DFT results

Fe4AgAl5(101) (space group #123), terminated by Fe over Al | r2SCAN | local magnetic moment of the topmost Fe atoms 2.86 μB
ordered ZnTe0.5Se0.5(30-1) (space group #8), terminated by Zn over Zn3Te2Se2, from the bulk band edges | r2SCAN+rVV10 | ionization potential 5.5 eV
tetragonal PbTeO3(110), terminated by half a layer of Pb2Te2 over O, from the bulk band edges | r2SCAN | ionization potential 5.4 eV
Rh2WO6(100) (space group #136), terminated by 3 O over Rh2W | r2SCAN | surface energy 1.6 J/m2
cubic Y2O3, P on the Y site (P_Y), Wyckoff position 24d at (0.28, 0, 0.25), chemical potential limit that minimizes the defect formation energy | r2SCAN with HSE06 band edges (remark: further charges may be stable) | defect formation energy at the valence band maximum (q = +2) -3.84 eV | defect formation energy at the valence band maximum (q = +1) 0.71 eV | defect formation energy at the valence band maximum (q = 0) 3.59 eV
La3MgAlS7 (space group P63), F on S's site, site 6c at 0.1 0.58 0.27, in the growth that favours it most | r2SCAN with HSE06 band edges (remark: further charges may be stable) | defect formation energy at the valence band maximum (q = +1) -1.48 eV | defect formation energy at the valence band maximum (q = -1) 4.57 eV
YSc3O6 (space group #206), O vacancy hopping, ion charge: -2, path: the easiest | r2SCAN on a learned potential's paths | diffusion energy barrier 0.69 eV
Y0.5Gd0.5TiO3 (space group #62), random solid solution | r2SCAN+U | heat of mixing 0.6 meV/atom | regular solution parameter Ω 0.012 eV per shared site | net spin moment m_s 0.50 Bohr magnetons per atom | mass density 6.19 g/cm^3 | volume expansion relative to Vegard's rule 0.0 %
Au2(SeO3)2(SeO4) (space group #36), Co on the Au site (Co_Au), in equilibrium with the host's decomposition products | r2SCAN+rVV10 with HSE06 band edges | E_form (E_F at midgap) 0.97 eV
half-Heusler YNiBi(100) (space group #216), terminated by half a layer of Ni over YBi, from the bulk band edges | r2SCAN | ionization potential 3.6 eV
Zr2O(PO4)2(001) (space group #64), terminated by O over P | r2SCAN | surface energy 1.2 J/m2
bixbyite In2O3 (space group #206), C–Ti defect pair (C_O–Ti_In) | r2SCAN (remark: the host may rearrange around C_O–Ti_In(+5); C_O–Ti_In(+5) may not be converged) | metastable (+5/+4) defect level above the top of the valence band 1.15 eV
Sr3EuRhO6(11-20) (space group #167), terminated by 2 Sr over 2 O | r2SCAN | direction-averaged surface stress (tensile positive) 0.7 N/m
ZrP2S6(201) (space group #84), terminated by S over S, from the bulk band edges | HSE06 | ionization potential 6.7 eV
AgCd2GaSe4 (space group #121), Cd antisite on the Ag site (Cd_Ag) | r2SCAN+rVV10 with HSE06 band edges (remark: further charges may be stable) | (+1/0) defect level above the top of the valence band 1.43 eV | (+1/0) defect level below the bottom of the conduction band 0.01 eV
Mg2SnSiAs4 (space group #82), Sb on the Sn site (Sb_Sn), in the growth environment that most promotes this defect | r2SCAN+rVV10 with HSE06 band edges | defect formation energy at the valence band maximum (q = +1) -0.14 eV | defect formation energy at the valence band maximum (q = 0) 1.16 eV | defect formation energy at the valence band maximum (q = -1) 2.84 eV
chalcopyrite AgAlSe2 (space group #122), Ag-site vacancy (V_Ag) | r2SCAN with HSE06 band edges | (0/-1) defect level above the top of the valence band 0.12 eV | (0/-1) defect level below the bottom of the conduction band 2.19 eV
(Y0.375Gd0.625)2O3 (space group #206), random solid solution | HSE06 | theoretical VBM–CBM gap 5.3 eV
Ba2MgBi2 (space group #36), interstitial H atom (H_i) | DD-RSH-CAM | (+1/-1) defect level above the top of the valence band 0.33 eV | (+1/-1) defect level below the bottom of the conduction band 0.73 eV
ferroelectric LiNbO3, Nb antisite on the Li site (Nb_Li) | DD-RSH-CAM | (+4/+3) defect level above the top of the valence band 4.36 eV | (+4/+3) defect level below the bottom of the conduction band 1.85 eV | (+3/+2) defect level above the top of the valence band 4.63 eV | (+3/+2) defect level below the bottom of the conduction band 1.58 eV
AgZnGaS3 (space group #8), F on the S site (F_S), 2a site (0.5, 0, 0.7), most favorable growth conditions for the defect | r2SCAN with HSE06 band edges | E_form (E_F at midgap) 1.05 eV
delafossite YCuO2 (space group R-3m) | r2SCAN | cell volume per atom 15 Å3/atom
Nb9WO25 (space group #5) | r2SCAN+U | saturation magnetic polarisation J_s 0.022 T | spin polarization at E_F 74 %
ZrSiO4 (space group I41/amd), Al on Si's site next to Al on Si's site | HSE06 (remark: Al_Si–Al_Si(+2) can rearrange into a lower defect; the host may rearrange around Al_Si–Al_Si(+2); the host may rearrange around Al_Si–Al_Si(+1)) | (+2/+1) defect level above the top of the valence band 0.02 eV | (+2/+1) defect level below the bottom of the conduction band 6.43 eV
zinc-blende GaSb, Be–vacancy defect pair (Be_Ga–V_Sb) | HSE06 | metastable (+2/+1) defect level above the top of the valence band 0.29 eV | metastable (+2/+1) defect level below the bottom of the conduction band 0.47 eV | metastable (0/-1) defect level above the top of the valence band 0.66 eV | metastable (0/-1) defect level below the bottom of the conduction band 0.09 eV
Ca2Hf3O8(100) (space group #12), terminated by Ca over 4 O, from the bulk band edges | r2SCAN | E_vac − E_CBM -0.2 eV
Heusler Ni2ZrGa (space group Fm-3m), (100) surface, ending in half a plane of Ni over ZrGa | r2SCAN | electron work function 4.2 eV
triclinic Ca5(AsO4)3F apatite(101), terminated by half a layer of O over Ca, half a layer of O and O, from the bulk band edges | r2SCAN | E_vac − E_CBM 1.7 eV
CoAsS (space group #31), Cl on the S site (Cl_S) | r2SCAN with HSE06 band edges (remark: further charges may be stable) | (+1/0) defect level above the top of the valence band 0.80 eV | (+1/0) defect level below the bottom of the conduction band 0.02 eV
SiP (space group #160) | r2SCAN+rVV10 | single-layer thickness (outermost atoms, center to center) 4.36 Å | layer strain upon isolation from the bulk 0.0 % | stacking period per layer in the parent crystal 7.69 Å | distance of closest approach between atoms of different layers 3.90 Å
Sr2P4O12·6H2O(001) (space group #2), terminated by H over O, H, H and O | r2SCAN | direction-averaged surface stress (tensile positive) 0.5 N/m
CsOH (space group Pnma), O vacancy | DD-RSH-CAM (remark: further charges may be stable) | (+2/0) defect level above the top of the valence band 4.69 eV | (+2/0) defect level below the bottom of the conduction band 3.08 eV